DFT results

Ga5PAs4 (Imm2), -1.5% biaxial strain in the (001) plane by DFT-r2SCAN -> unit-cell edge length a 3.919 Å, unit-cell parameter b 19.58 Å, lattice constant c 5.689 Å, ρ 5.167 g/cc, mean nearest-neighbour distance 2.404 Å, minimum first-shell distance around P 2.356 Å
ilmenite-type CdSnO3, -2% [11-20] uniaxial strain by DFT-r2SCAN -> strain energy 2.844 meV per atom, applied uniaxial stress (σ > 0 for tension) -3.435 GPa
Mg2Mn2S3Se (No. 12) by SevenNet-0 (machine-learned potential) -> formation energy -0.91 eV atom⁻¹
demicheleite-(Cl) (BiSCl) (No. 62) by PBEsol+D3(BJ) -> m_e* 0.70 mₑ
intermetallic W6NiGa (No. 200), +3.6% (110) biaxial strain by DFT-PBEsol -> DOS within ~0.2 eV of E_F 0.614 states/eV per atom, strain energy 52.80 meV per atom, mean in-plane stress σ_∥ (positive = tensile) 15.00 GPa
C3H3N7S3 (No. 2) by HISS -> calculated smallest direct gap 2.154 eV
intermetallic Ag3Cu5 (No. 10), -1.5% (001) biaxial strain by EAM (force field) -> strain energy 0.868 meV per atom, mean in-plane stress σ_∥ (positive = tensile) -0.722 GPa
MnSiAl2 (No. 139) by DFT-HSE06 -> calculated electronic band gap 0.00 eV
intermetallic Pt3PdNi4 (No. 99) by PET-OMat-S (machine-learned potential) -> lowest zone-center optical phonon frequency (negative if imaginary) 55.27 cm-1
YPt2Sn (P63/mmc) by DFT-r2SCAN -> formation energy -1.10 eV atom⁻¹
CuPtCo2O4 (P2/m) by DFT-r2SCAN -> spectral reflectance at 589 nm 40.31 %, n at 589 nm 3.072, n at 193 nm 1.628
intermetallic URuGa (No. 189), +2.25% [0001] uniaxial strain by mBEEF -> DOS within ~0.2 eV of E_F 1.577 states/eV per atom, DOS spin polarization near E_F 52.88 %, maximum site-projected spin moment 1.957 Bohr magnetons
Pd6NiBi (P4/mmm), +2% uniaxial strain along [001], other dimensions held by MS-B86bl -> magnetization M 0.26 μ_B/atom
Ga3AlSe3S (No. 156) by r2SCAN+D3(BJ) -> average volume per atom 23.8 Å³ per atom
intermetallic LaIr2Sn2 (No. 139) by DFT-PBEsol -> DOS within ~0.2 eV of E_F 0.435 states/eV per atom, G_H 54.42 GPa, E_Hill 142.7 GPa, elastic modulus C11 179.5 GPa, elastic modulus C12 104.0 GPa, elastic modulus C13 92.51 GPa
AlBN2 (No. 156) by DFT-HSE06 -> calculated electronic band gap 5.50 eV
AsSeF (No. 186) by DFT-PBEsol -> lowest zone-center optical phonon frequency (negative if imaginary) 16.68 cm-1, average high-frequency dielectric constant 8.536, static refractive index n(0) averaged over directions 2.922
intermetallic W2Mo5 (No. 139) by EAM (force field) -> lowest zone-center optical phonon frequency (negative if imaginary) 80.00 cm-1
cadmium chromium selenide CdCr2Se4 (No. 227), lattice fixed to that of CdCr2S4 by HSE03 -> magnetization M 0.86 μ_B/atom [experiment: CdCr2Se4 (spinel, Fd-3m): saturation moment per atom 0.849 μB (single crystal, 4.2 K, flux grown)]
SrCaMgPAs (No. 36), +3.6% (100) biaxial strain by DFT-HSE06 -> calculated electronic band gap 1.86 eV
W2Mo2S5Te3 (No. 156), -2.4% [11-20] uniaxial strain by PBE0-1/3 -> calculated electronic band gap 1.74 eV
molybdenum platinum selenide MoPt2Se6 (No. 12) by PET-OMat-S (machine-learned potential) (remark: doubtful: it includes the strain energy of another functional's geometry) -> formation energy -0.30 eV atom⁻¹
Cu5AgSe (P4/mmm) by DFT-PBEsol -> bulk modulus B_0 123 GPa
RbCuWO4 (I-4), +3% biaxial strain in the (001) plane, other dimensions held by DFT-HSE06 -> mean nearest-neighbour distance 2.020 Å, minimum first-shell distance around Rb 3.150 Å, maximum first-shell Rb–neighbour separation r_max 3.250 Å
AgSnGe2Te4 (No. 10), +0.75% [010] uniaxial strain by DFT-r2SCAN -> average volume per atom 27.3 Å³ per atom
intermetallic Hf3In (No. 194) by MACE-MPA-0 (machine-learned potential) -> formation energy -0.13 eV atom⁻¹
silver manganese chloride Ag2MnCl4 (No. 82) by DFT-HSE06 -> magnetization M 0.71 μ_B/atom
CrCoPt6 (P4mm), +2% biaxial strain in the (001) plane by DFT-r2SCAN -> calculated electronic band gap 0.00 eV
intermetallic Cr3Al (No. 223) by SevenNet-0 (machine-learned potential) -> bulk modulus B_0 185 GPa
RbBaTeF (No. 129) by DFT-r2SCAN (remark: doubtful) -> directionally averaged hole effective mass (harmonic mean) 1.169 mₑ
RhLi7 (Fm-3m), +3.38% shear strain between [001] and [110] by PBEsol+DMFT -> calculated electronic band gap 0.00 eV
Ti3NO2 (No. 164) by HISS -> calculated electronic band gap 0.00 eV